[rev-vdW-DF2] SiF2 on clean Cu(111), coverage 1.14 per nm², intact: shortest adsorbate–surface Si–Cu distance = 2.29 Å
[DFT-LDA] calcium- and tantalum-doped TiO2 anatase (1 Ca and 2 Ta in place of titanium in 8 formula units), lowest arrangement found, stress-free, space group P1, the ideal anatase cell's axes a ≤ b (remark: not checked against measurements; the cell is polar, so this may be a frozen ferroelectric's response; includes local shifts around the defects): polarization P from ionic displacements and formal charges = 9.7 μC/cm²
[r²SCAN+rVV10] Si0.5Ge0.5(100)-(2×1) with one F per dimer atom, etch step (*Ge)2(*SiF)GeF + H(g) → (*Ge)(*SiF)GeHF + *Ge• (H• breaking the Ge-Ge back bond), 1.22 nm² cell (remark: its electronic state is in doubt; one random arrangement of the alloy): Ge-H distance of the newly formed bond in the product = 1.54 Å
[HSE06 (partly with r²SCAN force constants) + T-matrix and Boltzmann transport] zinc-blende AlP, tin atom occupying an aluminum lattice site (Sn_Al), charge +1, no free-carrier scattering, 1e20 defects/cm³ (remark: the same calculation in r2SCAN missed its lab check on dopants that give free carriers): average defect scattering rate of 1 THz phonons from mass contrast alone = 0.49 ns⁻¹, average defect scattering rate of 1.5 THz phonons from mass contrast alone = 3.8 ns⁻¹, average defect scattering rate of 2 THz phonons from mass contrast alone = 27 ns⁻¹, average defect scattering rate of 3 THz phonons from mass contrast alone = 200 ns⁻¹, average defect scattering rate of 4 THz phonons from mass contrast alone = 70 ns⁻¹, average defect scattering rate of 6 THz phonons from mass contrast alone = 55 ns⁻¹
[transition-state theory on ωB97M-V//r²SCAN+rVV10] m-ZrO2(-111) hydroxylated with 4.5 bridging OH nm⁻², reaction O-[C4H12NSi]* + Hf(NMe2)4 → O-Hf(NMe2)3* + [C4H12NSi]NMe2* (Hf(NMe2)4 = tetrakis(dimethylamido)hafnium) at a full inhibitor layer of bis(dimethylamino)dimethylsilane (bound by SiMe2(NMe2)2 + H* → SiC4H12N* + C2H7N; 2.3 per nm²), less one molecule per cell,, 1.33 nm² cell, gas at 10 Pa (remark: not checked against measurements; an unconfirmed saddle; the product can fall back, so it assumes a further step that takes 1 s; with estimated vibrations): log10(net TOF / s⁻¹) at 150 °C, without competing reactions = -34.1, log10(net TOF / s⁻¹) at 250 °C, without competing reactions = -25.3, log10(net TOF / s⁻¹) at 350 °C, without competing reactions = -23.5
[one-shot HSE06 on r²SCAN+rVV10 orbitals and geometries] substrate-free ultrathin film of anatase-type TiO2 (parent space group I41/amd, (101) orientation, 4 cation layers), 2×1 cell, with 2 H2O taken up on each face per 39 Å² cell (remark: not checked against measurements; sensitive to the arrangement of H; one-shot gaps come out too wide in this compound; the k-mesh can miss a band edge): depth of the conduction band minimum below the vacuum level, averaged over both faces = 3.09 eV, calculated E_gap (counting any surface states) = 4.18 eV
[PBE0-D3(BJ)/SMD//B3LYP-D4] the aqueous cleavage of the Ge-H bond of Ge(GeH3)3-H (a cluster model of germanium) by water, 3 further explicit waters, in pure water, direct path with no adduct (remark: this method missed its lab check; the change with temperature is unreliable; ωB97M-V's barriers for Ge and SiGe are far above those from measured etch rates): common logarithm of the transition-state theory (TST) rate per bond per second in pure water at 80 °C = -16.4, common logarithm of the transition-state theory (TST) rate per bond per second in pure water at 160 °C = -12.6
[rev-vdW-DF2//r²SCAN+rVV10] amorphous Si3N4 with 4.3×10¹⁴ cm⁻² NH2 and 4.3×10¹⁴ cm⁻² NH, RuO4 adsorbed, 1.16 nm² cell (remark: not checked against measurements; an electron probably moves on adsorption; its electronic state is in doubt; one patch of a glass that a learned potential made; the slab has a lower form): energy change on adsorption of the intact molecule (negative if bound) = -0.70 eV
[r2SCAN meta-GGA] two H trapped at one O vacancy in amorphous In–Ga–Zn–O with an In:Ga:Zn cation ratio of 3:1:1 (remark: a learned potential made the glass; not checked against measurements): standard deviation among sites of the lowest barrier to a single H jump between cations, q = 0 = 0.34 eV, site-to-site spread (one standard deviation) of the lowest elementary-hop barrier from two metal-coordinated H to one metal-coordinated H plus a hydroxyl in the 0 charge state = 0.34 eV
[r²SCAN+rVV10] In-doped wurtzite AlN with In on 16.7% of cation sites, stress-free, one quasi-random Al40In8N48 cell, uniform polarization reversal through the layered hexagonal structure: cell volume per cation at the saddle point = 21.10 Å³, transition-state c/a ratio = 1.290, calculated E_gap (at the transition state) = 2.72 eV
[r2SCAN meta-GGA] amorphous In-Ga-Zn-O (In:Ga:Zn = 2:1:1), In atom (bonded to 5 O; 2.58 Å from the defect) at an O vacancy holding two H (charge +2; as one H on metal and a hydroxyl; the missing O was bonded to 4 In; nearest metals In at 2.0 Å, In at 2.3 Å, In at 2.4 Å, In at 2.7 Å and In at 3.6 Å) (remark: such values missed their lab check, which had only other elements; a learned potential made the glass): nuclear quadrupole interaction constant C_Q(¹¹⁵In) = 76 MHz, quadrupolar asymmetry = 0.73
[DFT-LDA] layered hexagonal (held flat) Al0.67Sc0.33N with compensating vacancies on 4.17% of the cation sites and compensating vacancies on 4.17% of the N sites, stress-free, one quasi-random Al30Sc16N46 cell (remark: the same calculation in HSE06 missed its lab check): calculated E_gap (counting any defect levels) = 0.99 eV